Calculated properties

trirutile-type MgBi2O6; r2SCAN; volume 12.7 Å3/atom
SnCaI4 (Pmma, orthorhombic); r2SCAN, averaged at 300 K; mean hole effective mass mh* 0.55 m₀
FePaSb (F-43m, cubic); r2SCAN; ρ_calc 10.63 g/cc; energy relative to the most stable decomposition products 89 meV/atom; cohesion energy 4.85 eV atom⁻¹
gamma-GaSe; r2SCAN+D4; electron band mass 0.21 m₀; vs experiment: GaSe (phase not stated): electron mass 0.3 m_e (along c, direct-gap conduction band minimum)
Ti2GeSi3 (C2, monoclinic); r2SCAN; volume 14.4 Å3/atom
KAlAs2 (P42/ncm); r2SCAN+rVV10; principal EFG component Vzz at As 27.65 10²¹ V/m²; ηQ(As) 0.21; ⁷⁵As NQR frequency 104.75 MHz; CQ(⁷⁵As) 207.93 MHz
HfSrBaGeO6 (F-43m, cubic); HSE06; calculated energy gap 6.25 eV
Rh5Mg2SiB2 (P4/mbm, tetragonal); r2SCAN; ρ_calc 8.23 g/cc; energy relative to the most stable decomposition products -102 meV/atom; cohesion energy 5.52 eV atom⁻¹; D(EF) 0.18 per eV per atom
Y2CH2 (P-3m1); PBEsol, quasi-harmonic to first order; average linear thermal expansion coefficient at room temperature (PBEsol) 7.9 10⁻⁶/K; average linear thermal expansion coefficient from 300 to 1000 K calculated with PBEsol 10.8 10⁻⁶/K; GGA-PBEsol mean Grüneisen coefficient at room temperature 1.18
Mg2Zr2S5 (P-3m1); r2SCAN, from the optical spectrum; Drude plasma frequency 2.90 eV
Sn2Rb3Br9 (P3m1, trigonal); HSE06; calculated lowest direct bandgap 1.31 eV
TiOF (P4/mmm, tetragonal); r2SCAN+rVV10; volume 10.6 Å3/atom
SnS2 (R-3m, rhombohedral), temperature: 600, doping: 20; r2SCAN; PF(best axis)/PF(polycrystal) for electron doping 1.21
CsYTe2 (R-3m); r2SCAN+rVV10; highest hole effective mass in any crystal direction 2.75 m₀; hole density-of-states effective mass 1.13 m₀; VB1–VB2 splitting at the VBM 0.00 eV; smallest separation ΔE_min to the next band for near-edge hole states 0.00 eV
Zn4NaAsTe3 (P63mc, hexagonal); the Wannier-Mott model (on r2SCAN's masses and permittivity); exciton binding energy in the hydrogenic Wannier model 0.014 eV; exciton Bohr radius (Wannier-Mott model) 61.8 Å
InSbBr6 (C2, monoclinic); r2SCAN, averaged at 300 K; mean hole effective mass mh* 1.89 m₀